BaAgSb [No. 194] by HSEsol => theoretical least direct gap 1.04 eV, density 6.63 g/cm³, energy above competing phases -133 meV/atom
Hg3Au2S4 [No. 50] by r2SCAN meta-GGA => energy of formation -0.2 eV per atom
Li4BiSe2I3 [No. 156] by r²SCAN+D4 => volume 29 Å³ per atom
Li2IBr [No. 156] by HSE06 hybrid DFT => theoretical band gap 5.1 eV
VI2 [No. 227] by r2SCAN meta-GGA => energy of formation -0.9 eV per atom [lab value: VI2 (CdI2 type, P-3m1): formation enthalpy = -63 kcal/mol (298 K)]
zinc-blende AlP by diffusion Monte Carlo on cohesion (with LDA's fixed nodes, against r²SCAN+rVV10) => correction by diffusion Monte Carlo to the cohesive energy -0.17 eV per atom
Na2BaS2 [No. 164] by r2SCAN meta-GGA => volume 27 Å³ per atom
KInSnS4 [No. 10] by DFT (PBE) => net moment 0.0 μB per atom
Cs2AgAuBr6 [I4/mmm] by DFT (PBE) => net moment 0.0 μB per atom
PbTi2O6 [No. 162] by r²SCANh => theoretical band gap 2.4 eV
NiS3 [No. 58] by r²SCAN+rVV10 => energy of formation -0.3 eV per atom
KTlI2 [R-3m] by HSE06 hybrid DFT => theoretical least direct gap 3.80 eV
ZrTaSe4 [No. 10] by r²SCAN+rVV10 => energy of formation -1.2 eV per atom
SiC [No. 166] by DFT (PBE) => density 3.10 g/cm³, cohesive energy 6.28 eV/atom [lab value: SiC (phase not stated): cohesive energy = 6.34 eV per atom; SiC (α (6H), P63mc): density = 3.2 g/cm³]
Cs2Rb3Li2F7 [No. 139] by DD-r²SCANH with spin-orbit coupling => theoretical band gap 10.4 eV
ZnBe3Se4 [P-43m] by r2SCAN meta-GGA => net moment 0.0 μB per atom
Ag5SbTe4 [No. 36] by r²SCAN+rVV10 => volume 27 Å³ per atom
LiTaWO6 [No. 46] by DFT (PBE) => energy of formation -2.4 eV per atom
NiSO4·H2O [No. 15] by r²SCAN+U+rVV10 => energy of formation -1.4 eV per atom
KV2O4 [No. 71] by r²SCAN+U (remark: the magnetic order is undecided) => net moment 0.4 μB per atom
FeF3 [No. 227] by a test of r²SCAN+U's magnetic order (no splitting calculated) => mean altermagnetic splitting in HSE06 0.000 eV
NaCuS [No. 63] by r2SCAN meta-GGA => energy of formation -0.7 eV per atom
Y6Se11 [No. 6] by r2SCAN meta-GGA => energy of formation -1.9 eV per atom
Sc2MnGa6 [No. 225] by r2SCAN meta-GGA => density 6.08 g/cm³, energy above competing phases 40 meV/atom, cohesive energy 3.59 eV/atom, states at Fermi level 0.26 per eV per atom
NaLiBa2F6 [P21/c] by r2SCAN meta-GGA => density 4.97 g/cm³, energy above competing phases 39 meV/atom, cohesive energy 4.90 eV/atom
MnTiN2 [No. 186] by r2SCAN meta-GGA => volume 11 Å³ per atom
cotunnite-type SrH2 [No. 62] by r2SCAN meta-GGA => density 3.35 g/cm³, energy above competing phases -573 meV/atom, cohesive energy 2.82 eV/atom [lab value: density = 3.269 g/cm³ (orthorhombic), cohesive energy = 2.69 eV per atom]
LiMn3Fe3P4 [No. 187] by r2SCAN meta-GGA => density 5.86 g/cm³, energy above competing phases 60 meV/atom, cohesive energy 4.05 eV/atom, states at Fermi level 0.31 per eV per atom
Ag2Ba9As2S7 [No. 160] by DFT (PBE) => energy of formation -1.7 eV per atom
GdRe2 [P63/mmc] by r2SCAN meta-GGA => largest atomic moment 7.11 μB, magnetisation 1.44 T, size of the spin polarisation at Fermi level 19 %, lead of parallel spins over the best other order 13 meV per magnetic atom
K5Co2S6 [Cm] by r2SCAN meta-GGA => theoretical least direct gap 0.76 eV
PaRh6SbAs3 [No. 187] by r2SCAN meta-GGA => volume 16 Å³ per atom